Relaxed structures from a DFT study of the aqueous cleavage of the Ta-O bond of TaO(OH)2-OTaO(OH)2 (a cluster model of Ta2O5) by HF2⁻; 6 further explicit waters

They can include metastable forms and fragments. Learned potentials proposed many of the starting structures.

The reactants' complex (2 F, 17 H, 13 O and 2 Ta atoms, charge -1, singlet), relaxed in B3LYP-D4 in a continuum of water:
34
pbc="F F F"
O 1.552 2.601 -0.214
Ta 0.76 1.071 -1.013
O -0.485 -0.65 -1.774
O 0.207 1.783 -2.734
O 0.668 0.019 0.564
Ta -0.534 -0.813 1.896
O -1.884 0.353 1.835
O -1.314 -2.061 0.561
O -0.846 -1.828 3.567
F 1.69 2.499 2.301
F -1.81 0.331 -3.676
O 0.781 0.408 3.161
O -1.223 1.807 -0.354
O 2.695 -2.322 -0.413
O -3.188 1.821 -2.117
O 1.288 -2.299 1.878
O 2.371 0.144 -1.652
H -1.118 -0.398 -2.522
H -0.53 1.393 -3.265
H -0.849 -2.899 0.417
H -1.606 -1.588 4.118
H -0.947 -1.179 -1.086
H 1.17 1.318 2.799
H 0.549 0.513 4.096
H -1.977 1.857 -1.017
H -1.579 1.362 0.462
H 2.358 -2.986 -1.033
H 2.588 -1.459 -0.882
H -2.727 1.256 -2.806
H -3.315 2.688 -2.532
H 1.167 -3.209 2.187
H 1.804 -2.344 1.023
H 2.647 0.197 -2.579
H 1.639 2.614 0.804

The products' complex (2 F, 17 H, 13 O and 2 Ta atoms, charge -1, singlet), relaxed in B3LYP-D4 in a continuum of water:
34
pbc="F F F"
O 0.339 2.059 0.2
Ta 1.63 1.643 1.371
O 2.349 3.429 1.697
O 1 1.499 3.236
O 3.16 0.921 0.447
Ta -1.383 -1.4 -1.424
O 0.536 -1.677 -0.873
O -1.917 -2.586 0.098
O -1.436 0.246 -0.457
F -3.293 -1.421 -1.875
F -1.122 -2.986 -2.584
O 1.06 -0.482 1.441
O 0.693 1.824 -2.629
O -2.898 0.684 1.879
O -0.989 -0.356 -3.082
O 2.584 -0.126 -1.977
O -1.175 -1.42 2.515
H 3.066 3.584 2.33
H 0.857 0.66 3.697
H -2.771 -3.041 0.125
H -0.773 0.96 -0.232
H 0.894 -2.578 -0.9
H 0.232 -0.771 1.933
H 0.975 -0.931 0.551
H 0.044 1.108 -2.829
H 0.569 2.004 -1.673
H -2.477 0.582 0.995
H 3.039 0.521 -0.46
H -0.871 -0.799 -3.935
H 1.891 -0.743 -1.647
H 2.048 0.623 -2.328
H -2.626 1.564 2.18
H -1.441 -1.937 1.716
H -1.795 -0.657 2.497

An intermediate (2 F, 17 H, 13 O and 2 Ta atoms, charge -1, singlet), relaxed in B3LYP-D4 in a continuum of water:
34
pbc="F F F"
O 1.108 -1.182 3.37
Ta 0.644 0.331 2.195
O 1.365 1.699 3.375
O -1.212 0.42 3.046
O -0.184 1.436 0.832
Ta -1.536 1.751 -0.529
O -0.504 -0.398 -3.662
O -2.013 -0.206 -0.625
O -0.492 1.755 -1.997
F -3.323 2.124 -1.31
F -1.532 3.678 -0.103
O -0.231 -1.343 0.983
O 2.241 0.135 1.102
O 1.447 -2.887 -0.405
O -2.866 1.66 1.436
O 1.771 -1.528 -2.754
O 2.164 0.941 -1.496
H 2.266 2.04 3.273
H -1.445 -0.185 3.764
H -2.858 -0.487 -0.244
H -3.735 1.236 1.371
H -1.291 -0.911 -3.422
H -0.903 -1.008 0.322
H -0.535 0.4 -3.071
H 1.596 -2.434 -1.273
H 2.262 0.442 0.158
H 0.413 -1.916 0.478
H 2.286 -1.9 -3.486
H -2.347 1.15 2.133
H 2.314 -2.891 0.027
H 0.92 -1.2 -3.151
H 0.787 -2.091 3.286
H 2.171 0.085 -1.977
H 1.253 1.285 -1.647

An intermediate (2 F, 17 H, 13 O and 2 Ta atoms, charge -1, singlet), relaxed in B3LYP-D4 in a continuum of water:
34
pbc="F F F"
O -2.618 -0.333 -0.927
Ta -1.752 -1.018 0.697
O -0.395 -1.749 1.938
O -2.929 -2.553 0.875
O -0.306 0.34 0.285
Ta 1.351 1.184 0.342
O 0.3 -0.851 -2.881
O 0.854 2.416 1.838
O 0.827 2.474 -1.079
F 3.167 2.03 0.432
F 1.986 -0.11 1.74
O -0.629 -2.283 -0.808
O -2.652 0.094 1.967
O 1.984 -2.712 -0.241
O 2.202 -0.082 -0.999
O -1.231 1.8 3.466
O -1.216 1.462 -2.569
H 0.495 -1.355 1.972
H -2.939 -3.409 0.424
H 1.507 2.993 2.26
H 2.389 -3.261 -0.928
H -0.272 -0.054 -2.933
H -0.418 -1.785 -1.648
H 1.05 -0.561 -2.309
H 3.094 0.112 -1.323
H -2.163 0.715 2.578
H 0.269 -2.578 -0.499
H -0.449 2.031 2.898
H -0.507 1.947 -2.073
H 2.162 -1.777 -0.519
H -0.855 1.359 4.243
H 1.44 3.124 -1.452
H -1.553 2.077 -3.237
H -2.196 0.314 -1.532

An intermediate (2 F, 17 H, 13 O and 2 Ta atoms, charge -1, singlet), relaxed in B3LYP-D4 in a continuum of water:
34
pbc="F F F"
O 2.684 0.955 0.269
Ta 1.603 -0.384 1.161
O 0.228 -1.233 2.286
O 2.919 -0.573 2.593
O 0.068 -0.001 -0.317
Ta -1.792 1.048 -0.444
O 0.669 1.395 2.106
O -3.377 2.127 -0.896
O -1.804 1.31 1.338
F -1.568 0.643 -2.494
F -0.629 2.635 -0.903
O 2.065 -1.92 0.159
O 0.206 -1.229 -2.913
O 0.327 -3.393 -1.163
O -2.768 -0.696 -0.422
O 1.469 3.442 0.532
O -1.523 -2.824 0.788
H -0.331 -0.802 2.948
H 3.771 -0.115 2.541
H 0.928 -0.944 -3.492
H -2.03 -2.088 0.365
H -0.331 1.397 1.954
H 0.69 3.321 -0.058
H 0.982 2.252 1.722
H 1.463 -2.539 -0.359
H -0.49 -0.531 -2.97
H -0.406 -3.251 -0.511
H 0.181 -2.718 -1.861
H -3.045 -1.043 -1.283
H -3.646 2.232 -1.821
H 1.564 4.394 0.684
H 2.519 1.919 0.246
H -0.895 -2.347 1.376
H 0.301 -0.44 -1.162

An intermediate (2 F, 17 H, 13 O and 2 Ta atoms, charge -1, singlet), relaxed in B3LYP-D4 in a continuum of water:
34
pbc="F F F"
O 0.904 0.657 -2.135
Ta -0.483 1.921 -1.233
O -1.768 3.134 -0.352
O -0.031 3.252 -2.583
O -0.826 0.196 0.029
Ta -1.35 -1.811 -0.085
O 2.528 0.922 1.677
O -0.209 -1.69 -2.118
O 0.463 -2.353 0.498
F -2.877 -1.18 -1.215
F -1.765 -3.585 -0.808
O 0.814 2.409 0.116
O -1.925 1.111 -2.288
O -0.802 -1.743 3.813
O -2.179 -1.933 1.479
O -0.074 0.629 2.558
O 2.543 -0.757 -0.412
H -2.672 3.2 -0.692
H 0.618 3.131 -3.291
H 0.249 -0.795 -2.233
H 1.859 -1.392 -0.099
H 2.666 0.271 0.933
H -0.732 -1.839 -2.92
H 3.403 1.236 1.947
H 1.443 1.958 0.721
H -2.412 0.307 -2.027
H -1.338 -1.927 3.002
H -0.541 0.389 0.975
H -0.238 -0.198 3.068
H -0.111 -2.423 3.817
H 0.898 0.694 2.456
H 1.294 0.905 -2.985
H 2.051 -0.201 -1.064
H 0.596 -2.496 1.448

An intermediate (2 F, 17 H, 13 O and 2 Ta atoms, charge -1, singlet), relaxed in B3LYP-D4 in a continuum of water:
34
pbc="F F F"
O 0.574 -1.976 2.294
Ta 1.019 -0.546 1.335
O 2.999 -0.417 1.094
O 1.142 0.941 2.633
O -0.547 0.216 0.529
Ta -1.898 0.863 -0.73
O -1.071 2.8 -0.071
O -0.734 0.724 -2.216
O -3.149 2.055 -1.666
F -3.095 1.009 0.862
F 1.642 -0.055 -2.455
O 1.235 -1.638 -0.539
O 1.346 3.029 0.78
O -0.965 -2.981 -1.088
O -2.763 -0.856 -1.14
O -1.086 -3.985 1.481
O 2.994 1.593 -0.876
H 3.457 -1.175 0.699
H 1.725 0.881 3.405
H 0.222 0.424 -2.365
H -3.698 2.745 -1.268
H -1.299 3.587 -0.589
H 0.41 -2.164 -0.789
H 1.447 -1.041 -1.336
H 1.339 2.425 1.556
H -0.104 2.9 0.251
H -1.105 -3.398 -0.203
H 1.933 2.568 0.125
H -3.549 -1.118 -0.635
H -0.515 -3.265 1.849
H -1.944 -3.874 1.917
H -1.638 -2.264 -1.139
H 3.183 0.939 -0.168
H 2.49 1.053 -1.537

An intermediate (2 F, 17 H, 13 O and 2 Ta atoms, charge -1, singlet), relaxed in B3LYP-D4 in a continuum of water:
34
pbc="F F F"
O -0.534 -1.482 1.336
Ta 1.358 -0.052 1.684
O 1.858 -1.586 2.82
O 0.219 0.793 3.118
O 0.33 1.023 0.361
Ta -1.263 1.821 -0.299
O 0.712 -3.226 -1.024
O -0.837 1.88 -2.129
O -1.876 1.791 1.92
F -3.169 2.367 -0.465
F 0.404 0.22 -3.488
O 2.051 -1.195 -0.012
O 2.634 0.1 -2.205
O -0.815 3.687 0.086
O -2.089 -0.041 -0.236
O -1.049 -1.639 -2.289
O 2.849 0.907 1.807
H 1.278 -2.351 2.945
H 0.059 0.292 3.931
H -0.321 1.219 -2.719
H -2.128 2.646 2.303
H 0.038 -2.69 -1.532
H 2.292 -0.668 -0.841
H 1.549 -2.005 -0.337
H 1.243 -3.675 -1.699
H 1.78 0.169 -2.727
H -1.126 4.221 0.831
H 2.889 1.014 -2.007
H -3.053 -0.116 -0.184
H -0.498 -0.984 -2.789
H -1.459 -1.103 -1.572
H -0.985 -1.755 2.149
H -1.12 1.433 2.486
H -1.22 -1.015 0.778

An intermediate (2 F, 17 H, 13 O and 2 Ta atoms, charge -1, singlet), relaxed in B3LYP-D4 in a continuum of water:
34
pbc="F F F"
O 2.864 -0.299 -1.197
Ta 1.9 0.822 0.107
O -0.138 3.257 -2.374
O 0.897 1.429 1.76
O 0.125 0.345 -0.505
Ta -1.746 -0.139 -0.551
O -1.667 0.934 1.446
O 0.837 -2.097 -2.473
O -3.676 -0.156 -0.237
F 0.68 -3.037 -0.005
F -2.057 1.732 -1.267
O -1.637 -0.943 -2.289
O -2.273 -1.222 3.022
O 1.863 -1.183 1.18
O 3.542 1.191 1.137
O -1.517 -1.79 0.451
O 1.959 2.436 -0.916
H 0.771 -2.532 -1.582
H 1.343 1.598 2.601
H 1.475 -1.378 -2.303
H -4.276 0.561 0.011
H -0.056 2.992 -3.303
H -0.713 1.165 1.67
H -0.761 -1.367 -2.507
H -2.039 -1.625 2.151
H -3.212 -1.424 3.15
H 1.457 -1.136 2.059
H 1.404 -1.959 0.696
H -0.867 2.702 -2.014
H 3.618 1.476 2.058
H -1.975 0.33 2.166
H -0.685 -2.335 0.307
H 1.205 2.751 -1.488
H 3.356 -1.099 -0.962

The products' complex (2 F, 17 H, 13 O and 2 Ta atoms, charge -1, singlet), relaxed in B3LYP-D4 in a continuum of water:
34
pbc="F F F"
O -0.601 1.207 0.977
Ta 1.456 1.227 1.208
O 1.672 3.11 0.914
O 1.039 1.293 3.135
O 1.463 0.702 -0.639
Ta -1.125 -2.037 -1.483
O 0.57 -2.507 -0.554
O -1.98 -3.716 -0.926
O -1.662 -0.987 0.026
F -2.749 -1.775 -2.581
F -0.287 -2.85 -3.09
O 1.225 -1.002 1.555
O -1.351 2.209 -1.46
O -1.138 -1.757 2.68
O -0.441 -0.294 -2.297
O 0.679 4.046 -1.432
O 3.357 0.887 1.552
H 1.373 3.515 0.054
H 0.249 0.949 3.573
H -2.812 -4.058 -1.285
H -1.277 -0.118 0.362
H 1.252 -3.045 -0.982
H 0.46 -1.252 2.133
H 1.081 -1.546 0.731
H -1.183 1.96 -0.519
H -1.092 1.381 -1.925
H -1.18 -2.707 2.871
H 0.79 0.318 -1.254
H -0.125 -0.325 -3.212
H 1.29 3.874 -2.165
H -0.052 3.383 -1.545
H -1.497 -1.663 1.77
H 3.715 0.136 2.046
H -1.122 1.441 1.758

The reactants' complex (2 F, 17 H, 13 O and 2 Ta atoms, charge -1, singlet), relaxed in B3LYP-D4 in a continuum of water:
34
pbc="F F F"
O 1.592 2.543 -0.218
Ta 0.805 1.023 -1.032
O -0.408 -0.733 -1.785
O 0.235 1.723 -2.743
O 0.744 -0.041 0.555
Ta -0.16 -1.152 1.871
O -1.654 0.234 1.739
O -1.238 -2.199 0.585
O -0.816 -1.814 3.574
F 1.77 2.385 2.284
F -1.745 0.247 -3.682
O 0.957 0.25 3.147
O -1.168 1.682 -0.344
O 2.957 -2.302 -0.389
O -3.173 1.65 -2.079
O 1.291 -2.446 1.799
O 2.421 0.112 -1.684
H -1.045 -0.486 -2.531
H -0.498 1.318 -3.273
H -0.921 -3.09 0.372
H -0.868 -1.472 4.476
H -0.871 -1.26 -1.098
H 1.303 1.173 2.779
H 0.704 0.359 4.076
H -1.933 1.716 -0.991
H -1.479 1.172 0.474
H 2.764 -3 -1.033
H 2.767 -1.46 -0.868
H -2.696 1.12 -2.784
H -3.347 2.516 -2.477
H -2.541 0.051 2.08
H 1.907 -2.454 1.024
H 2.651 0.101 -2.625
H 1.694 2.535 0.802

The reactants' complex (2 F, 17 H, 13 O and 2 Ta atoms, charge -1, singlet), relaxed in B3LYP-D4 in a continuum of water:
34
pbc="F F F"
O -0.192 0.846 3.008
Ta 0.24 1.645 1.267
O -1.804 -1.67 2.422
O -1.105 3.049 1.369
O -0.973 0.528 0.22
Ta -1.802 -0.437 -1.21
O -0.104 0.484 -2.322
O -0.261 -1.995 -0.943
O -2.88 -1.52 -0.062
F 1.588 -1.385 -2.593
F 0.533 -2.334 1.43
O -3.03 1.013 -1.631
O 3.233 -0.388 -0.856
O 1.63 -0.064 1.244
O 1.059 2.044 -0.532
O -2.13 -1.296 -2.918
O 1.656 2.78 2.025
H 0.532 -1.885 -1.549
H -1.992 2.924 1
H 0.075 -2.161 -0.002
H -2.595 -1.614 0.892
H -1.602 -0.751 2.679
H 0.384 1.125 -1.719
H -3.16 1.743 -1.006
H 2.652 -0.803 -1.556
H 3.921 -1.045 -0.67
H 2.243 -0.154 0.456
H 1.212 -0.977 1.378
H -0.922 -1.998 2.099
H 1.98 2.323 -0.631
H 0.593 -0.2 -2.576
H -1.671 -1.385 -3.764
H 2.308 3.301 1.536
H 0.383 0.254 3.514
